Computed values

| Crystal | Case | Method | Remark | Co 2p3/2 binding energy (referenced to the Fermi level, calibrated to one measured line) [eV] |
|---|---|---|---|---|
| uncovered (0001) face of cobalt | surface Co atom (bonded to H and 9 Co, and to O of the adsorbate; 0.1 Å above the adsorbate-free surface's top heavy atom) beside the adsorbed product of the step OH* → O* + H* (earlier: OH is adsorbed alone), adsorbate coverage of 1.19 per nm² | RPBE ΔSCF on r2SCAN+rVV10 geometries | its calibration, in a metal, may not carry over; the product may have lower forms; about the mean of a spin-split line | 778.26 |